When a substitutional N dopant paired with a lattice vacancy in elemental silicon-I (charge 0, spin 1/2, about Cs symmetry, nucleus: Si with 4 Si at 2.35 to 2.36 Å, 5.88 Å from the atom with the most spin) is calculated with HSE06 (remark: the isotropic part lacks core polarization), the smallest-magnitude principal value of the ²⁹Si hyperfine tensor is -10.1 MHz, the median-magnitude eigenvalue of A(²⁹Si) is -10.5 MHz and the largest-magnitude principal value of the ²⁹Si hyperfine tensor is -15.5 MHz.
We ran HSE06 on P on the Si site paired with a vacancy on the C sublattice in 4H-carborundum (4H polytype, charge 0, spin 1/2, on the quasi-cubic site of C and the quasi-cubic site of Si, about Cs symmetry, nucleus: Si with 4 C at 1.88 to 1.89 Å, 3.06 Å from the atom with the most spin, mean of 2 alike) (remark: the isotropic part lacks core polarization) and found that its smallest-magnitude principal value of the ²⁹Si hyperfine tensor is -27.8 MHz, its median-magnitude eigenvalue of A(²⁹Si) is -28.6 MHz and its largest-magnitude principal value of the ²⁹Si hyperfine tensor is -35.0 MHz.
When a vacancy of Si in alpha-quartz SiO2 in P3221 (charge -3, spin 1/2, about C1 symmetry, nucleus: Si with 4 O at 1.57 to 1.66 Å, 3.75 Å from the atom with the most spin) is calculated with HSE06 (remark: HSE06, which gave the structure, may spread the hole too far; the isotropic part lacks core polarization), the smallest-magnitude principal value of the ²⁹Si hyperfine tensor is -22.1 MHz, the median-magnitude eigenvalue of A(²⁹Si) is -22.7 MHz and the largest-magnitude principal value of the ²⁹Si hyperfine tensor is -35.9 MHz.
We ran HSE06 on the Fe interstitial in β-trisilicon tetranitride in P63/m, no. 176 (charge +1, spin 3/2, about S6 symmetry, nucleus: Si with 4 N at 1.72 to 1.76 Å, 3.47 Å from the atom with the most spin, mean of 6 alike) (remark: the isotropic part lacks core polarization) and found that its smallest-magnitude principal value of the ²⁹Si hyperfine tensor is 0.20 MHz, its median-magnitude eigenvalue of A(²⁹Si) is 1.21 MHz and its largest-magnitude principal value of the ²⁹Si hyperfine tensor is 1.31 MHz.